Simulation summary

| Crystal | Space group | Case | Theory | Remark | Result |
|---|---|---|---|---|---|
| Pd2Si | P-62m | - | optB88-vdW//rev-vdW-DF2 | counts from a falsely ferromagnetic state of an element | harmonic formation enthalpy at 298 K -0.608 eV atom⁻¹ |
| zirconium diboride (ZrB$_{2}$) | P6/mmm | AlB2-type structure, in shear on (10-10) along [-12-10], other stresses relaxed | RPBE | - | shear force per unit deformed area at 1.4% shear strain 3.43 GPa; shear force per unit deformed area at 3.5% shear strain 8.55 GPa; shear force per unit deformed area at 7% shear strain 16.8 GPa; shear force per unit deformed area at 10.5% shear strain 24.5 GPa; shear force per unit deformed area at 14% shear strain 31.1 GPa; shear force per unit deformed area at 17.5% shear strain 34.8 GPa |
| beta-silicon nitride | - | silicon on the nitrogen site (SiN), in its lowest form at each charge | HSE06 hybrid DFT | the supercell may bias an open shell's anisotropy; not checked against measurements | linear strain dependence of the formation energy under in-plane biaxial tension on (001), defect charge +2, Fermi level pinned at the valence band edge -630 meV/%; strain derivative of the defect formation energy for uniaxial stress along [100] (tensile strain positive), charge state +2, E$_{F}$ at the VBM, minimum over defect orientations -231 meV/%; maximum strain derivative of the defect formation energy over orientations, uniaxial tension along [100], charge state +2, Fermi level at the VBM -145 meV/% |
| diniobium nitride (Nb$_{2}$N) | P$\bar{3}$1m | dissolved Ni, rich limits set by the pure elements or spontaneous vacancies, ignoring other compounds | r2SCAN meta-GGA | this method missed its lab check | equilibrium activation energy Q for diffusion via Nb vacancies in the Nb-rich limit, measured from its lowest-energy site 5.72 eV; equilibrium activation energy for diffusion by the Nb vacancy mechanism, relative to its most stable site (N-rich limit) 3.90 eV |